Calculated properties

ωB97M-V//r²SCAN+rVV10 predicts that the reaction Hf* + F* + Al(CH3)3(g) → Hf(CH3)* + AlF(CH3)2(g) at the added Hf atom (originally bonded to 6 F) on HfF4(100) with an extra HfF4 formula unit (1.52 nm^2 surface supercell) (remark: not checked against measurements) has a ΔE_uptake of the ligand of 0.18 eV.